1. ZrIrSi, (100) film, about 13 Å thick, with Pb for the outermost Si: PBEsol D(E) averaged from about 0.2 eV below to about 0.2 eV above E_F 0.747 states/eV per atom
2. WMo2Te6 (P-6m2), neutral Te vacancy (site 1 of 3), 36-atom cell: HSE06 calculated width of the largest electronic gap close to E_F 0.525 eV, calculated highest occupied to lowest unoccupied eigenvalue gap 0.525 eV
3. Ba2AuIn4Ge3 (P-4m2), neutral Ge vacancy (4-fold site), 30-atom cell, from the pure elements: PBEsol (remark: doubtful: it relaxed to a cell whose proportions differ from the given one's by over 8%) formation energy E_f 0.03 eV
4. Pt2Au2Mg3Ag (R-3m, rhombohedral): BEEF-vdW (remark: doubtful: it includes the strain energy of another functional's geometry) heat of formation -0.35 eV atom⁻¹
5. MnCoGa(110) surface (I4mm, tetragonal), film thickness 4.2 Å: PBEsol+DMFT maximum long-time d-shell magnetic moment in the paramagnetic phase 3.424 μB, instantaneous d-shell moment (maximum over sites) 3.608 μB
6. ilmenite-type NiTiO3(11-20) surface, film thickness 7.5 Å: PBEsol (remark: not the ground state) valence band maximum below the vacuum level 5.82 eV
7. Pt3Zn2, (0001)-cut slab, ~11 Å slab cut parallel to the {111} planes of the cubic parent structure: LDA electron work function 5.51 eV
8. InGaAl2S6 (R3, rhombohedral), Hg dopant on an Al site (HgAl) (site 1 of 2), 1-in-6 replacement: PBEsol (remark: doubtful: the moment doesn't fit the electron count, so bands are partly filled on this k-mesh) net spin magnetic moment per cell 0.750 μB, largest single-site spin moment (m_max) 0.057 μB
9. Y2Sc8AlGaN12 (Cm, monoclinic): HSE06 calculated energy band gap 1.16 eV
10. BaIrP (P2_13, cubic), neutral Ir vacancy defect (VIr), 48-site supercell, all Δμ = 0 relative to the elemental phases: PBEsol formation energy E_f 1.43 eV
11. Ba2Sr2S3O (I4/mmm, tetragonal): SG4 Θ_D (elastic) 290.0 K
12. Ge2SeTe (Pmc2_1, orthorhombic): OFR2 calculated direct gap E_g,dir 0.813 eV